Cs3SO4F [#215], Se dopant on a F site, 1-in-4 replacement by mBEEF (remark: doubtful: it includes the strain energy of another functional's geometry) -> ΔE_sub 6.14 eV
HfCr2Al5 [#12], neutral Hf-on-Al antisite defect (next to 8 Al and 4 Hf), simulation box of 32 atoms by HSEsol+SOC -> density of states within about 0.4 eV of the Fermi energy 0.398 states/eV per atom
Zr5Sc3Pb8 [#8] by DFT (r2SCAN) -> atomic volume 24.8 Å3/atom
NbCoAl5 [#123], neutral Al vacancy (11-fold site), simulation box of 28 atoms by DFT (r2SCAN) -> density of states within about 0.4 eV of the Fermi energy 0.407 states/eV per atom
CaPtCuGa2 [P4/nmm], (100) surface, 4.3 Å film by DFT (r2SCAN) -> γ_surf 1.10 J m⁻²
RbTlZn2Sb2 [P-3m1] by DFT-PBEsol -> G_H 17.35 GPa, aggregate Young's modulus Y (VRH) 43.78 GPa, elastic constant C11 79.04 GPa, elastic constant C12 32.47 GPa, elastic constant C13 15.67 GPa
MgSe2 [#166], neutral Se-on-Mg antisite defect, in the selenium-rich limit, using a cell of 24 atoms by DFT-PBEsol (remark: doubtful: the cell's symmetry or starting geometry may have kept it from a lower structure) -> formation energy 1.40 eV
CoRh2SeS3 [R-3m] by DFT-PBEsol (remark: doubtful: the cell and its end members may not have kept one structure) -> mixing enthalpy with respect to Fd-3m CoRh2S4 and Fd-3m CoRh2Se4 9.496 meV/atom
Ga2AsSb [I-42d], Ge substituting for As, 1 in 8 by DFT (r2SCAN) (remark: doubtful) -> ΔE_sub 1.11 eV
LaPd7 [#225], Zr dopant on a La site, 1-in-4 replacement by DFT (r2SCAN) -> ΔE_sub -0.37 eV
Rh2B [Pnma] by hybrid DFT (HSE06) -> density of states within about 0.4 eV of the Fermi energy 0.513 states/eV per atom
Y6Ge2SbSe3 [#2] by r²SCAN+SOC -> density of states within about 0.4 eV of the Fermi energy 0.212 states/eV per atom
ordered In0.5Al0.5S [#12], (1 1 0)-oriented surface, 10.1 Å thick film by DFT-PBEsol -> E_vac − E_CBM 4.37 eV
Sc6RuCo [#139], neutral Co vacancy, 32-atom host supercell, chemical potentials taken from the elemental phases by vdW-DF2 (remark: doubtful: it includes the strain energy of another functional's geometry) -> formation energy 0.98 eV
SnSTe [#5] by MS-PBEl -> density of states within about 0.4 eV of the Fermi energy 0.270 states/eV per atom
Pd8Au [#139], neutral Au-on-Pd antisite defect (next to 2 Au and 10 Pd), simulation box of 27 atoms by hybrid DFT (HSE06) -> density of states within about 0.4 eV of the Fermi energy 1.135 states/eV per atom
alpha-V2O5 [Pmmn], Bi substituting for V, 1 in 8 by hybrid DFT (HSE06) (remark: doubtful: it relaxed to a cell whose proportions differ from the given one's by over 8%) -> ΔE_sub 7.55 eV
tetragonal CsAgCl2, (1 0 0)-oriented surface, 9.9 Å thick film by DFT-PBEsol -> valence band maximum below the vacuum level 5.37 eV
Tl2PtCl4Br2 [I4/mmm], (101) surface, 5.7 Å film by DFT-PBEsol -> γ_surf 0.05 J m⁻²
LaScAl2 [#123], (1 1 0)-oriented surface, 12.5 Å thick film by DFT (r2SCAN) -> density of states within about 0.2 eV of the Fermi energy 0.654 states/eV per atom
Sc2PdCuAl4 [#38], Nb dopant on a Sc site (next to 10 Al and 3 Cu), 1-in-8 replacement by PET-OMat-S (machine-learned potential) -> ΔE_sub 1.02 eV
TeSe2, 2D slab by DFT (r2SCAN) -> E_vac − E_CBM 3.72 eV
Ba2SrFe3O9 [P-3m1] by DFT-PBEsol -> atomic volume 11.4 Å3/atom
TaMnNi6 [#123] by DFT (r2SCAN) -> density 10.49 g/cm³, average nearest-neighbor distance 2.537 angstrom, lattice parameter a 5.098 angstrom, lattice parameter c 3.581 angstrom, mean Ni–neighbor distance (12 nearest neighbors) 2.543 angstrom